Within r2SCAN on r2SCAN+rVV10 geometries, reacted InMe3 (split into CH3In (on O) and 2 × CH3 (on Al)) on bare α-Al2O3(0001) (coverage 0.73 per nm²) (remark: other products may be lower) is found to have an adsorption-induced vacuum level shift ΔE_vac (relative to the surface without adsorbate) of 0.14 eV.
Within LDA, (Sr, Ti) co-doped layered hexagonal GaN with 12.5% Sr and 12.5% Ti on the cation sites, layers held flat (zero external stress, random alloy modelled by one Ga₃₆Sr₆Ti₆N₄₈ SQS) (remark: not checked against measurements) is found to have a cell length a of 3.417 angstrom and a lattice constant c of 4.658 angstrom.
Si–Ge bond cleavage in Si(GeH₃)₃-GeH₃ (a cluster model of SiGe) by F⁻ in aqueous solution (associative attack at 1 molar etchant, with 3 more water molecules included explicitly) was studied in ωB97M-V/SMD//B3LYP-D4 (remark: this method missed its lab check; no saddle was found, so a constrained structure stands in for it), where its electronic energy of TS2 (Si-Ge bond cleavage) relative to the separated reactants equals 33.6 kJ mol⁻¹.
Within r2SCAN, an O atom (neighbours Zn at 1.96 Å (which has 4 O), In at 2.28 Å (5 O), In at 2.30 Å (6 O), In at 2.31 Å (3 O); 3.04 Å from the defect) at an O vacancy holding one H (charge -1; as H on metal; the missing O was bonded to 2 In and 1 Zn; nearest metals In at 1.4 Å, In at 2.4 Å, Zn at 2.6 Å, Ga at 3.1 Å and In at 3.7 Å) in low-density non-crystalline InGaZnO₄ (mass density 4.75 g/cm³) (remark: such values missed their lab check; a learned potential made the glass; metals trap two of the electrons, and in HSE06 such forms are almost never as stable as charge +1; the sign means little, as η is near 1) is found to have a C_Q (e²qQ/h) of ¹⁷O of -2.09 MHz and a quadrupolar asymmetry of 0.84.
Tricarbonyl(trimethylenemethane)ruthenium adsorbed on a full inhibitor layer of acetylacetone (enol) (bound by Hacac → C5H7O2* + H*; 2.6 per nm²) on clean (001) surface of C54-TiSi₂ (1.57 nm² surface unit cell) was studied in transition-state theory on r2SCAN+rVV10 (remark: not checked against measurements; the slab has a lower form; with estimated vibrations), where its Ea(molecular desorption, 250 °C) in the Arrhenius rate law equals 0.49 eV, its log₁₀ of the Arrhenius prefactor for desorption of the intact molecule, in s⁻¹, at 250 °C equals 17.6, its log10 of the rate constant for non-dissociative desorption in s⁻¹ at 150 °C equals 11.7 and its log10 of the rate constant for non-dissociative desorption in s⁻¹ at 250 °C equals 12.8.
Within rev-vdW-DF2, RhO(CH₂CHCH₂) on the (211) surface of rhodium is found to have a net adsorbate charge (Bader partitioning of the electron density) of -0.70 e, a ΔΦ upon adsorption (1 adsorbate per 1.07 nm²) of -0.40 eV and a highest adsorbate normal-mode frequency (harmonic approximation) of 3057 cm^-1.
Within LDA, a parallel bilayer of ZrSe2 sliding from AbC AbC to AbC BcA stacking (sites lettered from the bottom, anions in capitals) (remark: not checked against measurements; rough, as the gap is nearly or fully closed; the LDA lacks long-range dispersion) is found to have an interlayer binding energy (in AbC AbC stacking) of 15.24 meV/Å².
The reaction [C4H7O]* + Ru(EtCp)2 → EtCp* + [C4H7O]Ru(EtCp)* (Ru(EtCp)2 = bis(ethylcyclopentadienyl)ruthenium) at a full inhibitor layer of butanal (bound by butanal → C4H7O* + ½ H2; 5.9 per nm²), less one molecule per cell, on clean Mo(110) surface (10 Pa gas pressure, 1.54 nm² cell) was studied in transition-state theory on r2SCAN+rVV10 (remark: not checked against measurements; from a constrained structure, not a true saddle; with estimated vibrations), where its log10 of the first-order pre-exponential factor for reaction of the adsorbed species in s⁻¹ at 250 °C equals 12.9 and its log10(k/s⁻¹) from the adsorbed state at 250 °C equals -44.6.
The ligand transfer Cl* + Hacac → acac* + HCl, which hands acac to a top Cu atom (originally bonded to 3 Cl) on CuCl(110) (1.60 nm² cell) was studied in ωB97M-V//r2SCAN+rVV10 (remark: not checked against measurements; the product has a lower form; the whole slab distorted, so it may not be the real surface), where its ΔEr from isolated reactants to desorbed products equals 1.51 eV and its desorption energy of the volatile product equals 0.33 eV.
the fifth intermediate in the aqueous cleavage of the Si-N bond of Si(NH2)F2-NH2 (a cluster model of silicon nitride) by HF with H3O⁺ (3 further explicit waters, etchant at 1 mol/L, its parts already together, associative path; at this point: adduct) was studied in B3LYP-D4/C-PCM, where its distance between the central Si and the leaving N equals 1.928 angstrom, its new Si–O bond length equals 1.759 angstrom and its angle between the newly bound group and the leaving group at the reaction center equals 91 °.
the gas-phase reaction WHF4 → WF3 + HF was studied in CCSD(T)//PBE0-D3(BJ) (remark: not checked against measurements), where its ΔH_298K for the reaction equals 184.3 kJ mol⁻¹.
Ga in solid solution in copper dialuminide (CuAl₂) [I4/mcm, no. 140] (chemical potentials bounded by the elemental phases or spontaneous vacancy formation, competing compounds not considered) was studied in optB86b-vdW on r2SCAN geometries (remark: the same calculation in r2SCAN missed its lab check; this route is in doubt), where its equilibrium activation energy for diffusion by the Al vacancy mechanism, relative to its most stable site (Cu-rich limit) equals 1.66 eV and its activation energy for Al-vacancy-mediated diffusion at equilibrium under Al-rich conditions, referenced to the most stable site equals 1.90 eV.